DFT results

Task: estimate the r²SCAN+rVV10 result for Ca2WO5 [P21/c].
Answer: bulk elastic modulus 128 GPa

Q: What does r²SCAN+rVV10 give for BiGaTe [Pnma]?
A: The bulk elastic modulus is 29 GPa.

Task: estimate the r²SCAN result for IrCu [R-3m].
Answer: bulk elastic modulus 254 GPa

Q: What does r²SCAN+U give for CaMn2F6 [P4_2/mnm]?
A: The bulk elastic modulus is 86 GPa.

Q: What does r²SCAN+rVV10 give for Rb2Bi4Se7 [P2_1/m]?
A: The bulk elastic modulus is 32 GPa.

Task: estimate the r²SCAN result for AgIn5Te8 [P-42m].
Answer: bulk elastic modulus 26 GPa

Task: estimate the r²SCAN result for Heusler Co2FeGe.
Answer: bulk elastic modulus 212 GPa

Task: estimate the GGA-PBEsol result for LiNbO3-type ZnSnO3 [R3c].
Answer: bulk elastic modulus 183 GPa

Q: What does r²SCAN give for Na2AuAs [Cmcm]?
A: The bulk elastic modulus is 34 GPa.

Task: estimate the r²SCAN result for MgNiTe2 [P-3m1].
Answer: bulk elastic modulus 60 GPa

Task: estimate the r²SCAN result for LaNi4Pt [Cmmm].
Answer: bulk elastic modulus 158 GPa

Task: estimate the r²SCAN result for Hf3Ge2 [P4/mbm].
Answer: bulk elastic modulus 143 GPa

Task: estimate the r²SCAN result for Ti2MoIn [P4/mmm].
Answer: bulk elastic modulus 137 GPa

Task: estimate the r²SCAN result for TaV2C [I4/mmm].
Answer: bulk elastic modulus 250 GPa

Q: What does r²SCAN give for Ba2RuO5 [I4mm]?
A: The bulk elastic modulus is 55 GPa.

Task: estimate the r²SCAN result for Ba2Tl3Sn [P3m1].
Answer: bulk elastic modulus 28 GPa

Task: estimate the r²SCAN+rVV10 result for chalcopyrite LiInSe2 [I-42d].
Answer: bulk elastic modulus 36 GPa

Q: What does r²SCAN+rVV10 give for Sc2NiSi [P21/m]?
A: The bulk elastic modulus is 102 GPa.

Q: What does r²SCAN give for ordered Ge0.125Si0.875O2 [P3_121]?
A: The bulk elastic modulus is 40 GPa.

Task: estimate the r²SCAN+rVV10 result for ordered ZnSe0.8S0.2 [I-4].
Answer: bulk elastic modulus 70 GPa

Q: What does r²SCAN give for BaSiO3 [R-3m]?
A: The bulk elastic modulus is 149 GPa.

Task: estimate the r²SCAN+rVV10 result for Rb2Se5 [P212121].
Answer: bulk elastic modulus 16 GPa

Q: What does r²SCAN give for Hf3ZrN [C2/m]?
A: The bulk elastic modulus is 135 GPa.

Task: estimate the r²SCAN result for ordered Mg0.25Hg0.25Zn0.5S [I-4].
Answer: bulk elastic modulus 68 GPa

Q: What does r²SCAN give for ScCu6Si2 [P-3m1]?
A: The bulk elastic modulus is 135 GPa.

Q: What does r²SCAN give for Fe3Pd4Cu [P4/mmm]?
A: The bulk elastic modulus is 177 GPa.

Measurements on AgReO4 (I41/a) find a bulk modulus of 31 GPa.
Task: estimate the r²SCAN+rVV10 result for scheelite-type AgReO4.
Answer: bulk elastic modulus 56 GPa

Task: estimate the r²SCAN result for stannite-type Cu2HgGeS4.
Answer: bulk elastic modulus 77 GPa

Task: estimate the r²SCAN+rVV10 result for ordered GaAs0.75P0.25 [P-43m].
Answer: bulk elastic modulus 79 GPa

Task: estimate the r²SCAN result for Ni3Cd2In [P6/mmm].
Answer: bulk elastic modulus 110 GPa

Task: estimate the r²SCAN+U result for ScCr2SbO8 [Cm].
Answer: bulk elastic modulus 164 GPa

Task: estimate the r²SCAN result for AlSiCN [Pmc2_1].
Answer: bulk elastic modulus 216 GPa